Computed values

Calculations on Mo(C6H6)* on O-precovered Mo(321), 16.2 O nm⁻² (supercell area of 1.11 nm²) with rev-vdW-DF2 (remark: this method missed its lab check on clean surfaces; an adsorbed state may be short-lived) yield a ΔE_f (vs. Mo(s), CH4(g), H2(g)) of 5.02 eV.

Calculations on ML GaSe atop polar ML CuBiP2Se6 (polar layer strained to fit √3×√3 on 1×1 cells rotated by 30°, upon reversing its dipole from pointing away from GaSe to pointing toward it) with HSE06 on r2SCAN+rVV10 geometries (remark: not checked against measurements) yield a change in the interlayer electrostatic potential offset (mean over GaSe atoms minus mean over polar-layer atoms) of 0.267 V.

With transition-state theory with Eckart tunneling on r2SCAN-D4//ωB97X-D3(BJ), we obtain for the gas-phase ligand exchange RhF6 + BCl3 → RhClF5 + BCl2F (remark: not checked against measurements; in ωB97M-V at 300 °C it's limited by collisions, so only an upper bound; overstated, as the saddle lies below the reactants; the pair may be trapped as a complex) a log10 of the high-pressure-limit rate constant (cm³ molecule⁻¹ s⁻¹) at 100 °C of -15.0, a log10 of the high-pressure-limit rate constant (cm³ molecule⁻¹ s⁻¹) at 200 °C of -14.6, a log10 of the high-pressure-limit rate constant (cm³ molecule⁻¹ s⁻¹) at 300 °C of -14.3 and a log10 of the high-pressure-limit rate constant (cm³ molecule⁻¹ s⁻¹) at 400 °C of -14.1.

Calculations on vacancy-assisted rhenium migration in Ti2AlC in P6_3/mmc (substitutional on the Al site, paired with V_Al) with r²SCAN (remark: this method missed its lab check) yield an activation energy of diffusion at a fixed vacancy concentration of 0.65 eV.

Calculations on Ti(OiPr)4 adsorbed on bare Cu2O(111) (0.81 intact molecules per nm²) with ωB97M-V//r2SCAN+rVV10 (remark: not checked against measurements) yield an adsorption energy, negative when adsorption is favourable of -3.74 eV.

With r2SCAN+rVV10, we obtain for the reaction SiCl4 → SiCl3* + Cl* (dissociative adsorption) on bare Ta(110) (1.23 nm² cell) a zero-point correction to E_a from the adsorbed state of -0.02 eV, a change in the transition-state energy on including ZPE, versus separated reactants of -0.02 eV and a ΔZPE_ads before reaction of 0.00 eV.

With HSE, we obtain for nitrogen substituting for carbon complexed with magnesium substituting for silicon in 4H-SiC (4H host, C-sublattice h site and Si-sublattice k site, 0 charge state, spin-1/2, near-C1 symmetry) a total spin population on the C atoms of 0.91 electrons, a total spin population on the Mg atoms of 0.05 electrons, a total spin population on the N atoms of 0.01 electrons and a total spin population on the Si atoms of 0.03 electrons.

Calculations on the beryllium vacancy in wurtzite BeO (overall spin moment 1 μB when the defect charge is -1, 0 μB when it is -2) with HSE yield a double acceptor level (1-/2-) above E_v of 2.38 eV and a double acceptor level (1-/2-) below E_c of 7.18 eV.